Relaxed structures from a DFT study of SiHI2 adsorbed on Si-terminated PtSi(011) (axes b < a < c) precovered with 5.1 F per nm²

They can include metastable forms and reference structures, such as a clean host or a free molecule. Learned potentials proposed many of the starting structures, and made any amorphous part.

A slab (F8HI2Pt48Si49), relaxed in rev-vdW-DF2 with the first 48 atoms held:
108
Lattice="13.2958 0 0 -5.9615 11.8844 0 0 0 25" pbc="T T F"
Si 6.135 1.099 6
Si 12.101 1.52 6
Si 1.321 4.07 6
Si 7.286 4.491 6
Si -3.494 7.041 6
Si 2.472 7.462 6
Si 4.988 10.012 6
Si -2.342 10.433 6
Pt 3.877 0.831 6.859
Pt 8.06 2.352 6.859
Pt -0.938 3.802 6.859
Pt 3.245 5.323 6.859
Pt 7.544 6.773 6.859
Pt -1.569 8.294 6.859
Pt 2.729 9.744 6.859
Pt 6.912 11.265 6.859
Pt 10.164 0.376 7.21
Pt 1.167 1.826 7.21
Pt 5.35 3.347 7.21
Pt 9.648 4.797 7.21
Pt 0.535 6.318 7.21
Pt 4.834 7.768 7.21
Pt -4.279 9.289 7.21
Pt 0.019 10.739 7.21
Si 7.906 0.108 8.069
Si 10.422 2.658 8.069
Si 3.091 3.079 8.069
Si 5.607 5.629 8.069
Si -1.723 6.051 8.069
Si 0.793 8.601 8.069
Si 6.758 9.022 8.069
Si -4.021 11.572 8.069
Si 4.608 0.151 9.099
Si 7.124 2.701 9.099
Si -0.206 3.122 9.099
Si 2.31 5.672 9.099
Si 8.275 6.093 9.099
Si -2.505 8.643 9.099
Si 3.461 9.065 9.099
Si 5.977 11.615 9.099
Pt 0.567 0.984 9.958
Pt 4.866 2.433 9.958
Pt 9.049 3.955 9.958
Pt 0.051 5.405 9.958
Pt 4.234 6.926 9.958
Pt 8.533 8.376 9.958
Pt -0.58 9.897 9.958
Pt 3.719 11.347 9.958
Pt 6.938 0.465 10.255
Pt 11.189 1.96 10.277
Pt 2.114 3.448 10.27
Pt 6.357 4.933 10.262
Pt -2.671 6.391 10.261
Pt 1.552 7.894 10.27
Pt 5.787 9.381 10.267
Pt -3.286 10.868 10.256
Si 2.839 1.302 11.053
Si 8.941 1.646 11.061
Si 4.111 4.623 11.075
Si 6.518 7.244 11.074
Si -0.69 7.577 11.065
Si 1.712 10.205 11.066
Si 7.753 10.573 11.116
Si -1.918 4.246 11.194
Si -0.482 1.259 12.316
Si 5.53 1.642 12.26
Si 8.02 4.205 12.255
Si 0.678 4.579 12.333
Si 3.208 7.149 12.296
Si 9.169 7.558 12.267
Si -1.596 10.105 12.262
Si 4.386 10.535 12.295
Pt 5.688 3.955 13.039
Pt 10.018 5.376 13.027
Pt -3.946 9.871 13.022
Pt 0.385 11.301 13.03
Pt 3.603 0.403 13.102
Pt 10.465 0.973 13.061
Pt 7.809 1.901 13.132
Pt 1.549 2.372 13.054
Pt 0.855 6.894 13.067
Pt -1.821 7.84 13.134
Pt 5.202 8.347 13.073
Pt 3.013 4.864 13.176
Pt 7.219 6.373 13.169
Pt 2.417 9.328 13.159
Pt 6.696 10.86 13.256
Pt -1.226 3.415 13.55
Si 1.399 0.12 14.1
Si 3.833 2.704 14.065
Si 9.695 3.184 14.075
Si 4.962 6.096 14.107
Si 7.457 8.661 14.098
Si 0.144 9.062 14.079
Si 2.59 11.629 14.076
Si -1.052 5.768 14.195
F 4.207 2.462 15.607
F 9.257 3.307 15.618
F 1.566 0.133 15.696
F 4.708 6.215 15.687
F 7.711 8.501 15.675
F -0.122 9.208 15.653
F 2.714 11.449 15.666
F -0.938 5.941 15.792
Si -0.912 2.868 15.893
I 11.808 0.446 16.377
H 11.422 3.529 16.811
I 1.271 3.413 16.904

A slab (F8HI2Pt48Si49), relaxed in rev-vdW-DF2 with the first 48 atoms held:
108
Lattice="13.2958 0 0 -5.9615 11.8844 0 0 0 25" pbc="T T F"
Si 6.135 1.099 6
Si 12.101 1.52 6
Si 1.321 4.07 6
Si 7.286 4.491 6
Si -3.494 7.041 6
Si 2.472 7.462 6
Si 4.988 10.012 6
Si -2.342 10.433 6
Pt 3.877 0.831 6.859
Pt 8.06 2.352 6.859
Pt -0.938 3.802 6.859
Pt 3.245 5.323 6.859
Pt 7.544 6.773 6.859
Pt -1.569 8.294 6.859
Pt 2.729 9.744 6.859
Pt 6.912 11.265 6.859
Pt 10.164 0.376 7.21
Pt 1.167 1.826 7.21
Pt 5.35 3.347 7.21
Pt 9.648 4.797 7.21
Pt 0.535 6.318 7.21
Pt 4.834 7.768 7.21
Pt -4.279 9.289 7.21
Pt 0.019 10.739 7.21
Si 7.906 0.108 8.069
Si 10.422 2.658 8.069
Si 3.091 3.079 8.069
Si 5.607 5.629 8.069
Si -1.723 6.051 8.069
Si 0.793 8.601 8.069
Si 6.758 9.022 8.069
Si -4.021 11.572 8.069
Si 4.608 0.151 9.099
Si 7.124 2.701 9.099
Si -0.206 3.122 9.099
Si 2.31 5.672 9.099
Si 8.275 6.093 9.099
Si -2.505 8.643 9.099
Si 3.461 9.065 9.099
Si 5.977 11.615 9.099
Pt 0.567 0.984 9.958
Pt 4.866 2.433 9.958
Pt 9.049 3.955 9.958
Pt 0.051 5.405 9.958
Pt 4.234 6.926 9.958
Pt 8.533 8.376 9.958
Pt -0.58 9.897 9.958
Pt 3.719 11.347 9.958
Pt 6.958 0.443 10.27
Pt 11.181 1.957 10.269
Pt 2.121 3.439 10.261
Pt 6.354 4.929 10.259
Pt -2.699 6.409 10.256
Pt 5.784 9.392 10.263
Pt -3.274 10.873 10.267
Pt 1.54 7.879 10.358
Si 2.847 1.304 11.065
Si 8.935 1.647 11.059
Si -1.953 4.271 11.059
Si 4.101 4.628 11.072
Si 6.511 7.249 11.055
Si -0.711 7.593 11.052
Si 7.779 10.565 11.078
Si 1.737 10.176 11.184
Si -0.446 1.236 12.291
Si 5.504 1.623 12.26
Si 8.023 4.192 12.259
Si 0.72 4.649 12.32
Si 3.175 7.201 12.303
Si 9.181 7.609 12.27
Si -1.618 10.14 12.251
Si 4.389 10.577 12.307
Pt 5.683 3.942 13.027
Pt 9.995 5.384 13.02
Pt 5.205 8.343 13.045
Pt 0.398 11.326 13.044
Pt 3.55 0.423 13.148
Pt 10.5 1.01 13.057
Pt 7.8 1.929 13.129
Pt 1.542 2.416 13.071
Pt 7.25 6.374 13.127
Pt -1.814 7.835 13.118
Pt -3.957 9.904 13.074
Pt -1.24 3.428 13.162
Pt 3.03 4.895 13.181
Pt 6.677 10.836 13.174
Pt 2.485 9.435 13.393
Pt 0.926 6.932 13.49
Si 1.295 0.178 14.112
Si 3.813 2.703 14.074
Si 9.77 3.156 14.076
Si -1.138 5.696 14.139
Si 5.03 6.081 14.066
Si 7.456 8.682 14.091
Si 0.025 9.16 14.073
Si 2.632 11.768 14.147
F 4.133 2.447 15.629
F -0.346 9.443 15.616
F 1.059 0.322 15.695
F 9.504 3.295 15.651
F -1.17 5.466 15.737
F 4.988 6.113 15.671
F 7.673 8.481 15.669
F 2.829 11.835 15.742
Si 1.412 6.868 15.833
I 3.129 8.708 16.256
H 0.316 7.351 16.708
I 2.129 4.781 16.908

A slab (F8HI2Pt48Si49), relaxed in rev-vdW-DF2 with the first 48 atoms held:
108
Lattice="13.2958 0 0 -5.9615 11.8844 0 0 0 25" pbc="T T F"
Si 6.135 1.099 6
Si 12.101 1.52 6
Si 1.321 4.07 6
Si 7.286 4.491 6
Si -3.494 7.041 6
Si 2.472 7.462 6
Si 4.988 10.012 6
Si -2.342 10.433 6
Pt 3.877 0.831 6.859
Pt 8.06 2.352 6.859
Pt -0.938 3.802 6.859
Pt 3.245 5.323 6.859
Pt 7.544 6.773 6.859
Pt -1.569 8.294 6.859
Pt 2.729 9.744 6.859
Pt 6.912 11.265 6.859
Pt 10.164 0.376 7.21
Pt 1.167 1.826 7.21
Pt 5.35 3.347 7.21
Pt 9.648 4.797 7.21
Pt 0.535 6.318 7.21
Pt 4.834 7.768 7.21
Pt -4.279 9.289 7.21
Pt 0.019 10.739 7.21
Si 7.906 0.108 8.069
Si 10.422 2.658 8.069
Si 3.091 3.079 8.069
Si 5.607 5.629 8.069
Si -1.723 6.051 8.069
Si 0.793 8.601 8.069
Si 6.758 9.022 8.069
Si -4.021 11.572 8.069
Si 4.608 0.151 9.099
Si 7.124 2.701 9.099
Si -0.206 3.122 9.099
Si 2.31 5.672 9.099
Si 8.275 6.093 9.099
Si -2.505 8.643 9.099
Si 3.461 9.065 9.099
Si 5.977 11.615 9.099
Pt 0.567 0.984 9.958
Pt 4.866 2.433 9.958
Pt 9.049 3.955 9.958
Pt 0.051 5.405 9.958
Pt 4.234 6.926 9.958
Pt 8.533 8.376 9.958
Pt -0.58 9.897 9.958
Pt 3.719 11.347 9.958
Pt 6.94 0.485 10.275
Pt 11.149 1.966 10.274
Pt 2.141 3.412 10.262
Pt 6.376 4.924 10.27
Pt -2.695 6.413 10.267
Pt 1.544 7.895 10.252
Pt 5.799 9.38 10.268
Pt -3.267 10.862 10.262
Si 4.129 4.611 11.045
Si 1.713 10.213 11.049
Si -1.974 4.269 11.069
Si 6.526 7.236 11.074
Si -0.704 7.594 11.066
Si 7.789 10.566 11.072
Si 2.889 1.258 11.165
Si 8.897 1.676 11.201
Si -0.469 1.205 12.263
Si 5.581 1.63 12.291
Si 8.026 4.147 12.329
Si 0.675 4.595 12.257
Si 3.236 7.175 12.257
Si 9.191 7.572 12.29
Si -1.624 10.147 12.289
Si 4.406 10.547 12.257
Pt 1.518 2.402 13.031
Pt 5.668 3.947 13.043
Pt 0.869 6.903 13.026
Pt 0.425 11.269 12.999
Pt 10.501 0.976 13.054
Pt 2.97 4.916 13.086
Pt 10.011 5.352 13.059
Pt 5.225 8.343 13.062
Pt 2.448 9.317 13.126
Pt -3.932 9.902 13.06
Pt -1.251 3.389 13.155
Pt 7.247 6.368 13.171
Pt -1.811 7.838 13.157
Pt 6.694 10.809 13.17
Pt 3.632 0.515 13.365
Pt 7.822 1.904 13.562
Si 1.281 0.175 14.094
Si 3.691 2.869 14.119
Si -1.029 5.694 14.084
Si 4.962 6.115 14.073
Si 7.465 8.664 14.108
Si 0.18 9.018 14.053
Si 2.731 11.575 14.076
Si 9.836 3.154 14.204
F 4.673 6.219 15.648
F 0 9.07 15.649
F 3.005 11.222 15.62
F 1.034 0.296 15.677
F 3.64 3.101 15.711
F -0.78 5.535 15.66
F 7.708 8.498 15.686
Si 6.864 2.022 15.776
F 9.854 3.436 15.788
I 4.897 0.275 16.02
H 6.154 3.287 16.117
I 8.032 1.495 17.88

A slab (F8HI2Pt48Si49), relaxed in rev-vdW-DF2 with the first 48 atoms held:
108
Lattice="13.2958 0 0 -5.9615 11.8844 0 0 0 25" pbc="T T F"
Si 6.135 1.099 6
Si 12.101 1.52 6
Si 1.321 4.07 6
Si 7.286 4.491 6
Si -3.494 7.041 6
Si 2.472 7.462 6
Si 4.988 10.012 6
Si -2.342 10.433 6
Pt 3.877 0.831 6.859
Pt 8.06 2.352 6.859
Pt -0.938 3.802 6.859
Pt 3.245 5.323 6.859
Pt 7.544 6.773 6.859
Pt -1.569 8.294 6.859
Pt 2.729 9.744 6.859
Pt 6.912 11.265 6.859
Pt 10.164 0.376 7.21
Pt 1.167 1.826 7.21
Pt 5.35 3.347 7.21
Pt 9.648 4.797 7.21
Pt 0.535 6.318 7.21
Pt 4.834 7.768 7.21
Pt -4.279 9.289 7.21
Pt 0.019 10.739 7.21
Si 7.906 0.108 8.069
Si 10.422 2.658 8.069
Si 3.091 3.079 8.069
Si 5.607 5.629 8.069
Si -1.723 6.051 8.069
Si 0.793 8.601 8.069
Si 6.758 9.022 8.069
Si -4.021 11.572 8.069
Si 4.608 0.151 9.099
Si 7.124 2.701 9.099
Si -0.206 3.122 9.099
Si 2.31 5.672 9.099
Si 8.275 6.093 9.099
Si -2.505 8.643 9.099
Si 3.461 9.065 9.099
Si 5.977 11.615 9.099
Pt 0.567 0.984 9.958
Pt 4.866 2.433 9.958
Pt 9.049 3.955 9.958
Pt 0.051 5.405 9.958
Pt 4.234 6.926 9.958
Pt 8.533 8.376 9.958
Pt -0.58 9.897 9.958
Pt 3.719 11.347 9.958
Pt 11.176 1.944 10.246
Pt -3.269 10.865 10.247
Pt 6.949 0.467 10.269
Pt 2.11 3.424 10.346
Pt 6.33 4.934 10.284
Pt -2.676 6.393 10.264
Pt 1.562 7.898 10.264
Pt 5.788 9.388 10.269
Si 2.864 1.288 11.055
Si 8.941 1.653 11.071
Si -1.937 4.235 11.116
Si 6.512 7.245 11.066
Si -0.682 7.585 11.052
Si 1.719 10.208 11.077
Si 7.777 10.576 11.063
Si 4.079 4.63 11.172
Si 9.169 7.571 12.245
Si -1.544 10.143 12.246
Si -0.431 1.262 12.314
Si 5.558 1.633 12.254
Si 8.012 4.187 12.257
Si 0.768 4.623 12.287
Si 3.232 7.188 12.31
Si 4.4 10.573 12.299
Pt 9.986 5.4 13.034
Pt 0.863 6.948 13.05
Pt -3.917 9.864 12.984
Pt 3.618 0.39 13.101
Pt 10.524 1.017 13.053
Pt 5.694 3.94 13.09
Pt -1.831 7.896 13.103
Pt 5.233 8.366 13.067
Pt 0.434 11.319 13.073
Pt 7.842 1.906 13.17
Pt 7.247 6.369 13.151
Pt 2.454 9.362 13.182
Pt 6.709 10.845 13.175
Pt -1.24 3.508 13.307
Pt 1.577 2.416 13.368
Pt 3.066 4.948 13.357
Si 1.4 0.042 14.107
Si 3.912 2.631 14.1
Si 9.729 3.172 14.088
Si -1.115 5.854 14.096
Si 7.487 8.685 14.079
Si 0.165 9.1 14.089
Si 2.672 11.658 14.113
Si 5.059 6.151 14.151
H -0.814 3.48 15.164
Si 0.684 3.046 15.478
F 4.175 2.422 15.674
F 9.538 3.281 15.68
F -1.103 5.874 15.707
F 4.938 6.357 15.744
F 7.747 8.512 15.653
F -0.123 9.196 15.666
F 2.93 11.506 15.691
F -4.595 11.752 15.705
I 2.016 5.096 16.189
I 0.065 1.985 17.604
